DFT results

tetragonal niobium ruthenium silicide (NbRuSi) (P4/nmm, no. 129)
functional: PBEsol
density of states within about 0.2 eV of the Fermi energy: 0.716 states/eV per atom
G_Hill: 87.80 GPa
modulus of elasticity (Hill average): 232.2 GPa
elastic tensor component C11: 278.3 GPa
elastic tensor component C12: 176.0 GPa
elastic tensor component C13: 167.6 GPa

NiAs-type CoS (P6_3/mmc, no. 194)
functional: HSE06
density of states within about 0.2 eV of the Fermi energy: 0.320 states/eV per atom
mean carrier speed at the Fermi energy: 5.064 10⁵ m/s

tetragonal intermetallic CoCu8 (I4/mmm, no. 139), at the lattice parameters of CoNi8
functional: PBEsol
density of states within about 0.2 eV of the Fermi energy: 0.644 states/eV per atom
spin polarisation near the Fermi level: -48.44 %
largest local magnetic moment (spin contribution): 0.879 Bohr magnetons

cubic lanthanum rhodium boride (LaRh3B) (Pm-3m, no. 221)
functional: PBEsol
density of states within about 0.2 eV of the Fermi energy: 0.707 states/eV per atom

tetragonal intermetallic LiAgAl2 (P4/mmm, no. 123)
functional: PBEsol
density of states within about 0.2 eV of the Fermi energy: 0.307 states/eV per atom
mean carrier speed at the Fermi energy: 7.171 10⁵ m/s
intraband plasma frequency ωp (isotropic average): 6.095 eV
in-plane Drude plasma frequency: 6.658 eV
intraband plasma energy for polarisation parallel to the c axis: 4.772 eV
direction-averaged ρλ: 12.64 10⁻¹⁶ Ω m²

L12 FePt3 (Pm-3m, no. 221), uniaxially strained by +3% along [110]
functional: mBEEF
remark: not the ground state
density of states within about 0.2 eV of the Fermi energy: 0.838 states/eV per atom
mean carrier speed at the Fermi energy: 4.026 10⁵ m/s
spin polarisation near the Fermi level: -22.17 %
largest local magnetic moment (spin contribution): 3.497 Bohr magnetons
strain energy Es: 8.445 meV atom⁻¹
uniaxial stress (tension positive): 5.886 GPa
experiment: unstrained FePt3 (Cu3Au type, Pm-3m): ordered moment = 3.3 μB (for Fe, 0 K, saturation moment)

orthorhombic ruthenium nickel gallium silicide (RuNiGaSi) (Pmmm, no. 47)
functional: r²SCAN+rVV10
density of states within about 0.2 eV of the Fermi energy: 0.496 states/eV per atom
mean carrier speed at the Fermi energy: 4.251 10⁵ m/s

tetragonal intermetallic LaTa2Ru3 (P4/mmm, no. 123)
functional: r2SCAN
density of states within about 0.2 eV of the Fermi energy: 0.613 states/eV per atom
intraband plasma frequency ωp (isotropic average): 4.558 eV
in-plane Drude plasma frequency: 4.748 eV
intraband plasma energy for polarisation parallel to the c axis: 4.153 eV
direction-averaged ρλ: 12.58 10⁻¹⁶ Ω m²
ab-plane ρ × λ: 12.26 10⁻¹⁶ Ω m²